Simulation summary

When intermetallic Ag$_{6}$ZnGa$_{2}$ (space group C2/m, no. 12) is calculated with r²SCAN, the shortest Ag–Zn distance is 2.68 Å and the shortest Ag–Ga distance is 2.69 Å. We ran r²SCAN on Hf$_{4}$FeSi (hafnium iron silicide) (space group P4/mcc, no. 124) and found that its closest Fe–Fe contact distance is 2.59 Å, its closest Si–Si contact distance is 2.59 Å and its shortest Hf–Fe distance is 2.75 Å. When PbAl2Cl8 (space group C2/c) is calculated with r2SCAN+rVV10, the shortest Al–Cl distance is 2.09 Å and the shortest Pb–Cl distance is 2.90 Å. When Rb$_{2}$KUS$_{4}$ (rubidium potassium uranium sulfide) (space group P2/m, no. 10) is calculated with r2SCAN+rVV10, the shortest U–S distance is 2.53 Å, the shortest K–S distance is 3.09 Å and the shortest Rb–S distance is 3.20 Å.